Computed values

SrVO2(SeO3)F (Pbca)
functional: r²SCAN
occupation n_2p per F atom: 5.7
VBM-referenced center of mass of the occupied F 2p partial DOS: -3.07 eV

GdCrRuO6 (Cc)
functional: r2SCAN+U
occupation n_5d per Gd atom: 1.0
VBM-referenced center of mass of the occupied Gd 5d partial DOS: -3.77 eV
occupation n_4f per Gd atom: 7.1
VBM-referenced center of mass of the occupied Gd 4f partial DOS: -3.27 eV
occupation n_3d per Cr atom: 3.9
VBM-referenced center of mass of the occupied Cr 3d partial DOS: -3.23 eV

CoIn2NpO8 (C2/m)
functional: r2SCAN+U
occupation n_6d per Np atom: 1.7
VBM-referenced center of mass of the occupied Np 6d partial DOS: -4.26 eV
occupation n_5f per Np atom: 3.5
VBM-referenced center of mass of the occupied Np 5f partial DOS: -2.74 eV
occupation n_2p per O atom: 4.7
VBM-referenced center of mass of the occupied O 2p partial DOS: -2.73 eV

Y6InTe5 (C2/m)
functional: r2SCAN+rVV10
occupation n_4d per Y atom: 2.1
occupied Y 4d band center relative to the Fermi level: -3.13 eV
occupation n_5s per In atom: 1.2
occupied In 5s band center relative to the Fermi level: -5.85 eV
occupation n_5p per In atom: 2.7
occupied In 5p band center relative to the Fermi level: -1.53 eV

ZrH2Cl3 (P63/mmc)
functional: r2SCAN+rVV10
occupation n_4d per Zr atom: 2.4
occupied Zr 4d band center relative to the Fermi level: -4.84 eV
occupation n_1s per H atom: 1.0
occupied H 1s band center relative to the Fermi level: -7.10 eV
occupation n_3p per Cl atom: 5.3
occupied Cl 3p band center relative to the Fermi level: -5.74 eV

YRhPd2Ga4 (R-3m)
functional: r²SCAN
occupation n_4s per Ga atom: 1.1
occupied Ga 4s band center relative to the Fermi level: -7.13 eV
occupation n_4p per Ga atom: 2.1
occupied Ga 4p band center relative to the Fermi level: -3.72 eV

AcPdPtO6 (P-31c)
functional: r²SCAN
occupation n_5f per Ac atom: 0.4
occupied Ac 5f band center relative to the Fermi level: -2.96 eV
occupation n_2p per O atom: 4.7
occupied O 2p band center relative to the Fermi level: -3.23 eV

Zn2AlO2N (Cmc21)
functional: r²SCAN
occupation n_2p per N atom: 4.8
VBM-referenced center of mass of the occupied N 2p partial DOS: -1.76 eV

La2RhAg (R3m)
functional: r²SCAN
occupation n_5d per La atom: 2.1
occupied La 5d band center relative to the Fermi level: -1.96 eV
occupation n_4f per La atom: 0.2
occupied La 4f band center relative to the Fermi level: -2.10 eV
occupation n_4d per Rh atom: 8.3
occupied Rh 4d band center relative to the Fermi level: -2.60 eV

Sr3Pd4Si4 (Immm)
functional: r²SCAN
occupation n_4d per Pd atom: 9.4
occupied Pd 4d band center relative to the Fermi level: -3.57 eV
occupation n_3p per Si atom: 3.2
occupied Si 3p band center relative to the Fermi level: -2.78 eV

CrAu3 (Pmmn)
functional: r²SCAN
occupation n_3d per Cr atom: 5.0
occupied Cr 3d band center relative to the Fermi level: -1.57 eV
occupation n_5d per Au atom: 9.7
occupied Au 5d band center relative to the Fermi level: -4.59 eV

abhurite (Sn21O6(OH)14Cl16)
functional: r²SCAN
occupation n_5s per Sn atom: 1.7
VBM-referenced center of mass of the occupied Sn 5s partial DOS: -3.80 eV
occupation n_5p per Sn atom: 1.2
VBM-referenced center of mass of the occupied Sn 5p partial DOS: -2.58 eV
occupation n_2p per O atom: 5.0
VBM-referenced center of mass of the occupied O 2p partial DOS: -4.06 eV